Q: What does PBE give for orthorhombic niobium pentoxide (Nb2O5) (space group Cmmm, no. 65) (under uniaxial strain of +2% in the [001] direction)?
A: The calculated band gap is 1.5 eV.
In the lab, unstrained Nb2O5 (U3O8 type) shows a band gap of 3.3 eV.

Task: estimate the LDA result for Mo2SSe3 (space group P3m1) (+3% biaxial strain in the (0001) plane).
Answer: calculated band gap 0.3 eV